First-principles data

| Formula | Symmetry | System | Theory | Remark | Result |
|---|---|---|---|---|---|
| Li2YBiTe4 | P2/m | neutral Y vacancy, 32-atom cell | DFT-PBEsol | doubtful | net μ$_{spin}$ per cell 0.149 μB; largest single-site spin moment (m$_{max}$) 0.012 μB |
| Cd$_3$Hg$_3$SeTe$_5$ | #8 | - | Stillinger-Weber (force field) | - | bulk modulus K 44 GPa |
| (100)-oriented Sc$_2$Cu$_2$Sn surface | #127 | 3.5 Å film | DFT (LDA) | - | theoretical band gap E$_g$ 0.00 eV |
| La$_2$PtPdP$_2$ | #187 | - | DFT-PBEsol | - | average DOS within approximately ±0.4 eV of the Fermi level 0.397 states/eV per atom |